Simulation summary

Sr₂YPd₄Sb₃ in P4̄m2 was studied in DFT-r2SCAN, where its imaginary part of the interband dielectric function at 3 eV equals 12 and its imaginary part of the interband dielectric function at 5 eV equals 6.7.
Within DFT-r2SCAN, NpNbO₄ in C2/c is found to have a CBM effective mass of 2.60 mₑ.
In the lab, Rb2NaPdF6 (Fm-3m) shows a Curie-Weiss temperature of -10 K. Rb₂NaPdF₆ in I4/mmm was studied in DFT-r2SCAN, where its Néel temperature TN equals 1.1 K, its T_ord (mean field) equals 1.8 K, its Weiss constant θ equals -3.9 K, its magnon bandwidth equals 1.2 meV, its maximum magnon velocity v_max equals 0.53 km s⁻¹ and its smallest spin wave velocity equals 0.37 km s⁻¹.
ordered Zr₀.₅Ti₀.₅CrFe in Cm was studied in DFT-r2SCAN, where its ⟨V_Bader⟩(Zr) equals 14.6 Å3, its ⟨V_Bader⟩(Ti) equals 11.0 Å3, its ⟨V_Bader⟩(Cr) equals 14.4 Å3 and its ⟨V_Bader⟩(Fe) equals 15.6 Å3.